a vacancy on the Ga site near the interface of Al2O3 and As-terminated In0.5Ga0.5As (001) (8.3 Å into the In0.5Ga0.5As from interface 1, the upper As-terminated (001) face of In0.5Ga0.5As against Al2O3, at a site bonded to 4 As, Fermi level at the VBM of In0.5Ga0.5As, against α-Ga) was studied in hybrid DFT (HSE06) (remark: one site in one model; a hybrid's energy for a metal is a doubtful reference; not checked against measurements), where its E_form(q = -3) equals 4.83 eV.

SiH4(ads) on Si-terminated t-MoSi2(112) (Cl precoverage = 4.8 nm⁻²) (1.24 nm² cell) was studied in r²SCAN+rVV10//rev-vdW-DF2 (remark: the same calculation in rev-vdW-DF2 missed its lab check on clean surfaces), where its ΔE_ads (negative for stable adsorption) equals -0.22 eV and its shift in adsorption energy vs. the clean surface (positive if weaker) equals 0.00 eV.

The reaction O-NbF4* + H2O → O-NbF3(OH)* + HF (co-reactant's ligand exchange; following O-H* + NbF5 → O-NbF4* + HF; the grafted Nb is bonded to one O and one OH of the surface) on hydroxylated α-cristobalite SiO2(101) (single silanols, 4.9 OH/nm²) (1.63 nm² cell) was studied in RPBE//r²SCAN+rVV10 (remark: r2SCAN+rVV10 missed its lab check on barriers), where its activation energy Ea measured from the adsorbed state equals 0.71 eV, its transition-state energy relative to the separated reactants equals 0.26 eV, its reverse activation energy relative to the adsorbed products equals 0.00 eV and its overall barrier for reaction and desorption, taken as the largest uphill energy difference from any earlier to any later state equals 0.95 eV.

Within rev-vdW-DF2, Bi_4 on OH-covered monoclinic HfO2(-111) (terminal OH: 2.3 nm⁻², bridging OH: 2.3 nm⁻²) (unreacted with the surface) (remark: the same calculation in r2SCAN+rVV10 missed its lab check; the flat form isn't level) is found to have a relative energy of the upright or heaped isomer with respect to the flat-lying isomer of -0.95 eV.

Vacancy-mediated Nb diffusion in W (tungsten) (Pm-3n) (on W's site, paired with a vacancy of W) was studied in optB86b-vdW on r²SCAN geometries (remark: not checked against measurements), where its activation energy for migration in the [100] direction equals 2.98 eV, its upper-bound activation energy for migration in three dimensions equals 3.17 eV, its E_saddle,max (solute hops) − E_min (solute–vacancy pair) equals 0.87 eV and its solute–vacancy binding enthalpy at 0 K (positive when the pair is bound) equals 0.12 eV.

Within r²SCAN with semicore states, an In atom (bonded to 6 O at 2.09 to 2.50 Å) in amorphous 3:1:1 indium-gallium-zinc oxide (defect-free, quenched sample 8) (remark: such values missed their lab check, which had only other elements; a learned potential made the glass) is found to have a C_Q (e²qQ/h) of ¹¹⁵In of -258 MHz.

The Ru_Si defect in 4H-silicon carbide (4H polytype, charge +1, spin 1/2, on the hexagonal site of Si, about C1 symmetry, nucleus: Si with 4 C at 1.87 to 1.92 Å, 3.1 Å from the atom with the most spin) was studied in r²SCAN on HSE06 geometries (remark: sensitive to the k-mesh), where its N↑ − N↓ in the atom's Voronoi cell equals 0.019 electrons.

Within r²SCAN+rVV10, (Be, Si)-codoped AlN in the rocksalt structure (25% and 25% of cation sites, respectively) (stress-free, one quasi-random Al24Be12Si12N48 cell) is found to have a mean Bader charge on Al atoms of 2.55 e, a mean Bader charge on Si atoms of 3.18 e, a mean Bader charge on Be atoms of 1.75 e and a mean Bader charge on N atoms of -2.50 e.

Within hybrid DFT (HSE06), an O vacancy with added 2 F near the interface of amorphous HfO2 on amorphous SiO2 (1.2 Å into the amorphous HfO2 from interface 1) (remark: one site in one model; a nearby site is lower; a lower state of another sort isn't counted; a lower structure may be missing; includes a wider rearrangement of the stack; not checked against measurements) is found to have an interstitial-F binding energy (positive if bound) relative to 2 separate F_i 4.7 Å into amorphous HfO2, Fermi energy at the a-HfO2 VBM of 2.50 eV.

The Vac_Ta^0 defect in Ta4N5 (I4/m) (removed Ta referred to the pure element) was studied in DFT (r2SCAN) (remark: not checked against measurements), where its energy of formation equals 1.90 eV.

substitutional Al on the Hf site in the TiN(111)/m-HfO2(001)/TiN(111) metal–insulator–metal stack (7.5 Å from the electrode's outer plane at interface 2, in the monoclinic HfO2, at a site bonded to 7 O, 6.3×10¹³ per cm²) was studied in DFT (r2SCAN) (remark: one site in one model; not checked against measurements), where its E_form at the electrode's EF, chemical potentials from fcc Al and hcp Hf equals 1.76 eV.

Ta(CH3O)5(NH2)* + H* → Ta(CH3O)4(NH2)* + CH3OH* on the N-terminated ε-TaN(10-11) surface was studied in harmonic transition-state theory on optB88-vdW//rev-vdW-DF2 (remark: the same calculation in rev-vdW-DF2 missed its lab check on barriers; a bond is so stretched that an adsorbate may be little more than its pieces), where its log₁₀(k_−1/s⁻¹), reverse step, per site with θ = 1 for each reacting adsorbate, T = 300 °C equals -5.1.

Within ωB97X-D3(BJ), the reactant complex of the gas-phase abstraction Co(acac)2 + OH → Co(CH3C(O)CHC(CH2)O)(acac) + H2O (quintet; acac: acetylacetonate) is found to have a ΔS(298 K, 1 bar) relative to separated reactants of -127.9 J/(mol K), a bond length d_Co–O of the additional bond between the two reacting species of 1.99 Å, a Co-O Mayer bond order (extra bond between the reactants) of 0.52, a bond length d_C–O of the additional bond between the two reacting species of 2.26 Å, a C-O Mayer bond order (extra bond between the reactants) of 0.32 and a Σq_Hirshfeld (atoms of reactant 1) of 0.18 e.

Within ωB97M-V/SMD//B3LYP-D4, the second transition state in the aqueous cleavage of the Si-O bond of Si(OH)3-OC2H5 (a cluster model of deposited SiO2) by water (3 further explicit waters, in pure water, associative path; at this point: 2 H transfers) is found to have a bond order (Wiberg) of the Si–O linkage to the departing fragment of 0.58, an intrinsic atomic orbital (IAO) charge on the Si center of 1.86 e and a partial charge on the leaving oxygen from intrinsic atomic orbital analysis of -0.79 e.

A Zn atom (bonded to 4 O at 1.91 to 2.08 Å) (the lower in coupling of 2 such) in amorphous gallium zinc oxide with an atomic Ga:Zn ratio of 1:5 (defect-free, quenched sample 4) was studied in LAK on r²SCAN geometries (remark: such values missed their lab check; a learned potential made the glass), where its ⁶⁷Zn quadrupole coupling constant (C_Q) equals 24.8 MHz.

An Al atom (bonded to 4 O at 1.73 to 1.81 Å; 3.4 Å into the amorphous Al2O3 from the electrode's outer plane) in a stack of TaN(001)–amorphous Al2O3–TaN(001) junction was studied in LAK ΔSCF on r²SCAN geometries (remark: atoms' shifts narrowly missed their lab check; one small model of the interface; the stack has a lower, rebuilt form; the shift's zero is unsure by a few tenths of an eV; the frozen core made Al's shifts 12% off in test molecules), where its Al 2p core-level shift with respect to the mean binding energy in a-Al2O3 3–5.5 Å from the metal equals -0.07 eV.

Within hybrid DFT (HSE06), Cd on Ge's site in diamond-cubic Ge (Fd-3m) (at the measured lattice, charge 0, spin 1, about C3v symmetry, nucleus: Ge with 3 Ge at 2.41 to 2.44 Å and 1 Cd at 2.57 Å, with the most spin, mean of 3 alike) (remark: probably depends on the cell's size; sensitive to the k-mesh; the isotropic part lacks core polarization) is found to have a germanium-73 hyperfine tensor eigenvalue closest to zero of -4.82 MHz, a ⁷³Ge hyperfine principal value A2 (ordered by magnitude) of -5.34 MHz and a ⁷³Ge principal hyperfine coupling constant (largest in magnitude) of -20.6 MHz.

A C atom (bonded to 2 H, N and C; one of 4 alike) of intact adsorbed SiH2(NEt2)2 on clean Si(100)-p(2×2) with buckled dimers (coverage 0.42 per nm²) was studied in HSE06 ΔSCF on r²SCAN+rVV10 geometries (remark: not checked against measurements; partly dissociated, with a bond stretched by over 18%; at best metastable, as a reacted form is lower), where its C 1s binding energy shift relative to the C bonded to 2 H, N and C in SiH2(NEt2)2 vapor equals -0.60 eV.

Within HSE06 ΔSCF on r²SCAN+rVV10 geometries, an In atom (in C2H6In; bonded to 2 C, and to 2 P of the surface) of the adsorbed product of the step InMe3 → InMe2* + Me* on InP(110) (clean surface) (coverage 0.68 per nm²) (remark: not checked against measurements; the product may have lower forms) is found to have an In 3d5/2 core-level shift vs. In bonded to 3 C in gas-phase TMIn of -1.16 eV.

Within one-shot HSE06 on r²SCAN+rVV10 orbitals and geometries, a free-standing (100) film of 6 cation layers cut from polar orthorhombic (Pca21) ZrO2 (polar axis c, 1×2 cell, bare, doped with 2 In for Zr and 1 O vacancy per 51 Å² cell, dopants in the middle layers) (remark: not checked against measurements; the doped film is only metastable; the k-mesh can miss a band edge) is found to have a depth of the valence band maximum below the higher of the two surface vacuum levels of 8.34 eV, an ionization potential (IP) at the face with the lower vacuum level of 8.10 eV, a higher-vacuum-level-side electron affinity of 3.63 eV, an electron affinity of the surface with the lower vacuum level of 3.38 eV and a calculated Eg (counting any surface states) of 4.72 eV.

the aqueous species La(C2HO4)(H2O)7²⁺ (capped square antiprismatic, singlet, ligand bound by 2 carboxyl O, protonated at carboxyl O; ligand, in any protonation state: oxalate) was studied in B3LYP-D4/C-PCM with 12 explicit outer waters, where its ⟨r(La–O_carboxyl)⟩ equals 2.659 Å, its average La–Ow bond distance equals 2.674 Å, its number of H-bonds donated by the solute to the outer waters equals 12 and its number of hydrogen bonds donated to the solute by outer-shell water molecules equals 6.

Within PBEsol on r²SCAN geometries, the Fe_W defect in WC (tungsten carbide) (P-6m2) (remark: not checked against measurements) is found to have a heat of solution of iron (references: bulk Fe and bulk W) of 1.92 eV.

A Ga atom (with a share of the trapped electrons; neighbours O at 1.84, 1.87 and 1.90 Å; nearest metal In at 2.63 Å; 1.93 Å from the defect) at an O vacancy (charge 0; the missing O was bonded to 1 In, 1 Ga and 2 Zn; nearest metals In at 1.6 Å, Ga at 1.9 Å, Zn at 2.1 Å, Zn at 2.1 Å and Zn at 3.5 Å) in amorphous In-Ga-Zn oxide (In:Ga:Zn = 1:3:6) was studied in r²SCAN ΔSCF (remark: not checked against measurements; a learned potential made the glass), where its Ga 2p chemical shift in binding energy, referenced to the average of all Ga sites in the defect-free film equals -0.03 eV.

Within HSE06 ΔSCF on r²SCAN+rVV10 geometries, a surface O atom (bonded to 2 H and Al; donating 2 H bonds to O; level with the adsorbate-free surface's top heavy atom) beside reacted H2S (split into SH (on Al) and H (on O)) on hydroxylated α-Al2O3(1-102), with 4.1 terminal OH and 4.1 bridging OH per nm² (coverage 0.82 per nm²) (remark: its lab check passed, but had no case like this; other products may be lower) is found to have an O 1s binding energy (referenced to the vacuum level of the adsorbate-free surface, calibrated to one measured line) of 538.03 eV and a binding energy offset of the oxygen 1s photoemission peak from the substrate's own peak of 2.27 eV.